Calculated properties

Within HSE06, Ga2ZnSiSb4 in I-42m, No. 121 is found to have a calculated smallest direct band-gap energy Eg,dir of 1.12 eV.
Be3MgNOF9 in P3c1, No. 158 was studied in r²SCAN+rVV10, where its enthalpy of formation equals -3.01 eV per atom.
RuMo4Si3 in I4/mcm, No. 140 was studied in r2SCAN, where its maximum local moment m_max equals 0.68 μ_B, its magnetisation μ0M equals 0.11 T, its abs((N_↑ − N_↓)/(N_↑ + N_↓)) at EF equals 25 % and its energy of the lowest non-ferromagnetic order relative to the ferromagnetic state equals 5 meV per magnetic atom.
Within r²SCAN+rVV10, Be3PdTe4 in P42/mmc is found to have a ρ_calc of 5.72 g/cm^3, a decomposition energy ΔEd (compound minus competing phases) of 48 meV per atom and an atomization energy per atom of 3.66 eV per atom.
Ni3MgB2 in Cccm, No. 66 was studied in r2SCAN, where its enthalpy of formation equals -0.37 eV per atom.
Within r2SCAN, Ba2C12HF in P3m1, No. 156 is found to have a modulus of rigidity of 72 GPa and a Young's modulus of 177 GPa.
InCu3 in Fm-3m, No. 225 was studied in r²SCAN+rVV10, where its ρ_calc equals 9.30 g/cm^3, its atomization energy per atom equals 3.75 eV per atom and its DOS at the Fermi level equals 0.259 per eV per atom.
Within G₀W₀@r²SCAN, MgBeSi in P63/mmc is found to have a G0W0 quasiparticle lifetime of electrons 2 eV above the Fermi level of 14.0 fs, an inelastic mean free path of electrons at 2 eV from one-shot GW of 13.4 nm, an inelastic mean free path of electrons at 5 eV from one-shot GW of 2.5 nm, a G0W0 hole lifetime at 2 eV of 9.1 fs and a hole IMFP at 2 eV (G0W0) of 7.9 nm.
Within r2SCAN, the (112) surface of La3Ni2B2N3 in I4/mmm (no spin) is found to have a vacuum work function of 2.32 eV.
DyCsSb2Se5 in Pnma, No. 62 was studied in r²SCAN+rVV10 (remark: 4f levels left out), where its calculated bandgap energy equals 1.14 eV.
Within HSEsol, V2TiO6 in Amm2, No. 38 (remark: without LO-TO splitting) is found to have a highest optical phonon frequency at Γ of 864 1/cm.
The (211) surface plane of Th4TiGe4MoN14 in P-4, No. 81 was studied in r2SCAN, where its specific surface energy equals 1.53 J m-2.